First-principles data

o-hafnium dioxide (Pca2<sub>1</sub>), F atom occupying an O lattice site adjacent to an Al atom occupying a Hf lattice site, charge +1, spin 1/2, on the O site with 3 Hf at a mean 2.10 Å, about C1 symmetry, nucleus: Hf with 7 O at 2.01 to 2.55 Å, 2.55 Å from the atom with the most spin; HSE06 (remark: a lower, rearranged state exists; the electron may be partly the host's own; the isotropic part lacks core polarization); isotropic component of the ¹⁷⁷Hf hyperfine tensor: -5.37 MHz; ¹⁷⁷Hf anisotropic hyperfine parameter b (A∥ = a + 2b): 0.85 MHz